* CHCNC* fragmentation step giving CHC* + CN* on an Ru(10-15) slab: RPBE//rev-vdW-DF2 (remark: not checked against measurements) reaction energy for separately adsorbed reactants and products -1.85 eV
* gaseous RhCp(py), name: (cyclopentadienyl)(pyridine)rhodium: ωB97X-D3(BJ) ZPE 4.794 eV
* fragmentation of gaseous SnCl2⁺ to SnCl⁺ and a neutral Cl atom: ωB97M-V//ωB97X-D3(BJ) (remark: not checked against measurements) energy change on dissociation at 0 K 1.13 eV
* He–B pair (neutral atoms, isolated), lowest state found, E(AB) − E(A) − E(B): scalar-relativistic r2SCAN (remark: not checked against measurements) V(r = 1.2 Å) 2.104 eV, V(r = 1.3 Å) 1.641 eV, V(r = 1.4 Å) 1.292 eV, V(r = 1.5 Å) 1.015 eV, V(r = 1.6 Å) 0.792 eV, V(r = 1.8 Å) 0.467 eV
* solution reaction HCl + Ge(OH)3(OGeF2(OH)) → GeF2Cl(OH) + Ge(OH)4 (solvent: water), undissociated species, c = 1 mol/L, pure H2O as implicit solvent only: ωB97M-V/SMD//B3LYP-D4 (remark: checked against only a few measurements) ΔG of reaction (25 °C) -22.8 kJ mol⁻¹, ΔE_rxn (electronic) -17.6 kJ mol⁻¹
* AlN (aluminium nitride), point defect Ag_Al: G0W0@r2SCAN + r2SCAN relaxation energies (remark: less sure for a partly filled d or f shell; the host's gap may be too narrow; not converged with the cell's size; not checked against measurements) transition level ε(−/2−) measured from the VBM 2.86 eV
* AlH(CH3)2Cl* → AlH(CH3)2* + Cl* on Al/Co-terminated CoAl(110): RPBE//rev-vdW-DF2 (remark: this method puts whole depositions too far uphill) reaction energy for separately adsorbed reactants and products -0.50 eV
* monoclinic (P21/c) HfO2 with Sc on 6.25% of the cation sites and compensating vacancies on 1.56% of the O sites, stress-free, one quasi-random Hf30Sc2O63 cell: DFT (LDA) (remark: not checked against measurements) ΔE vs. Pca2_1 -49.7 meV per formula unit